crystal	space group	method	result
KLuP2S6	P-1, triclinic	r²SCAN	electrons per atom (filled shells, K 3p) 6.0; band centre from the valence band top (filled shells, K 3p) -12.53 eV; electrons per atom (filled shells, Lu 5d) 1.7; electrons per atom (filled shells, Lu 4f) 14; band centre from the valence band top (filled shells, Lu 4f) -4.15 eV; electrons per atom (filled shells, P 3p) 2.9
Sc2GaN	R-3m, rhombohedral	r²SCAN	electrons per atom (filled shells, N 2p) 4.2; band centre from the Fermi level (filled shells, N 2p) -4.08 eV
BiZrTaO6	P-31c, trigonal	r²SCAN	electrons per atom (filled shells, Bi 6s) 1.8; band centre from the valence band top (filled shells, Bi 6s) -8.68 eV; electrons per atom (filled shells, Bi 6p) 1.1; band centre from the valence band top (filled shells, Bi 6p) -4.67 eV; electrons per atom (filled shells, Zr 4d) 1.7; band centre from the valence band top (filled shells, Zr 4d) -4.14 eV
ScMnRu	Imma, orthorhombic	r²SCAN	electrons per atom (filled shells, Sc 3d) 1.8; band centre from the Fermi level (filled shells, Sc 3d) -1.77 eV; electrons per atom (filled shells, Mn 3d) 5.6; band centre from the Fermi level (filled shells, Mn 3d) -2.88 eV; electrons per atom (filled shells, Ru 4d) 7.5; band centre from the Fermi level (filled shells, Ru 4d) -2.41 eV
MnGaAm3S7	P63	r²SCAN	electrons per atom (filled shells, Mn 3d) 5.3; band centre from the Fermi level (filled shells, Mn 3d) -3.13 eV; electrons per atom (filled shells, Ga 4s) 0.9; band centre from the Fermi level (filled shells, Ga 4s) -7.99 eV; electrons per atom (filled shells, Ga 4p) 1.6; electrons per atom (filled shells, Am 6d) 1.9
MoSi2-type FeAl2	I4/mmm, tetragonal	r²SCAN	electrons per atom (filled shells, Fe 3d) 7.1; band centre from the Fermi level (filled shells, Fe 3d) -1.85 eV; electrons per atom (filled shells, Al 3p) 2.3; band centre from the Fermi level (filled shells, Al 3p) -4.29 eV
YbPtSn	P-62m	r²SCAN	electrons per atom (filled shells, Sn 5s) 1.2; band centre from the Fermi level (filled shells, Sn 5s) -7.85 eV; electrons per atom (filled shells, Sn 5p) 2.7; band centre from the Fermi level (filled shells, Sn 5p) -3.19 eV
BaSm2Se4	Pnma, orthorhombic	r2SCAN+rVV10	electrons per atom (filled shells, Ba 5p) 6.0; band centre from the valence band top (filled shells, Ba 5p) -12.50 eV; electrons per atom (filled shells, Sm 5d) 1.8; electrons per atom (filled shells, Se 4p) 4.9; band centre from the valence band top (filled shells, Se 4p) -1.76 eV